Calculated properties

the Sc2Rh6B (1 1 1) surface (space group Fm-3m) (18.3 Å film) was studied in HSEsol, where its density of states N(E) averaged over approximately EF ± 0.2 eV equals 0.546 states/eV per atom.

the Hf3Au5 (1 1 0) surface (space group P4/mmm) (4.9 Å film) was studied in DFT-LDA, where its density of states N(E) averaged over approximately EF ± 0.2 eV equals 0.864 states/eV per atom.

Mg4Zr5 (space group I4/mmm) was studied in r²SCAN, where its density of states N(E) averaged over approximately EF ± 0.2 eV equals 1.013 states/eV per atom.

Within vdW-DF3-opt2, a thin (110)-oriented layer of MgSc3Ir2 (about 9 Å thick (on the ordered crystal's own axes)) (remark: doubtful) is found to have a density of states N(E) averaged over approximately EF ± 0.2 eV of 0.837 states/eV per atom.

The (101) surface of Sr2PdIn2Sn4 (space group I4/mmm) (22.7 Å film) was studied in r2SCAN+D3(BJ)-ATM, where its density of states N(E) averaged over approximately EF ± 0.2 eV equals 0.400 states/eV per atom.

the TaPd2 (1 0 0) surface (space group Immm) (7.1 Å film) was studied in rev-vdW-DF2, where its density of states N(E) averaged over approximately EF ± 0.2 eV equals 0.813 states/eV per atom.

A thin (110)-oriented layer of Ti4RhAg (about 8 Å thick, with Ir for the outermost Rh) was studied in r²SCAN, where its density of states N(E) averaged over approximately EF ± 0.2 eV equals 0.835 states/eV per atom, its spin polarisation of the electronic states near the Fermi level equals 3.98 % and its maximum site-projected spin moment equals 1.190 μB.

Within DFT-LDA, a thin (11-20)-oriented layer of Ti6GaN (about 12 Å thick (on the ordered crystal's own axes), with Hf for the outermost Ti) is found to have a density of states N(E) averaged over approximately EF ± 0.2 eV of 1.219 states/eV per atom.